Simulation summary

[r²SCAN] Ba2LaTaO6 (R-3) (remark: without LO-TO splitting): top zone-centre optical mode = 785 cm⁻¹
[SevenNet-0 (machine-learned potential)] monoclinic AgIrCuAl3 (P2/m, #10) (remark: without LO-TO splitting): top zone-centre optical mode = 368 cm⁻¹